La2Pt4P3 [I-4m2] by r2SCAN => theoretical band gap 0.00 eV
Pt₂RhSb [Cmmm] by HSE06 => theoretical band gap 0.00 eV
FePd [P4/nmm] by HSE06 => theoretical band gap 0.00 eV
Cs₂S [P6₃/mmc] by HSE06 => theoretical band gap 3.24 eV
Ag₂MgF₄ [Cmmm] by HSE06 => theoretical band gap 2.92 eV
LiMnScF₆ [P3̄1c] by r²SCAN+U => theoretical band gap 4.97 eV
Ca₃Nb₄O₁₂F₂ [R3̄m] by HSE06 => theoretical band gap 4.21 eV
Ra₂Mn₃Bi₂O₂ [I4/mmm] by HSE06 => theoretical band gap 0.94 eV
LaTe₂ [Pma2] by HSE06 => theoretical band gap 0.00 eV
C₈H₆N₂O₄ [C222₁] by HSE06 => theoretical band gap 3.37 eV
K₃Ag₃Sb₂ [R3̄m] by HSE06 => theoretical band gap 1.66 eV
W₆PCl₁₇ [C2] by HSE06 => theoretical band gap 1.49 eV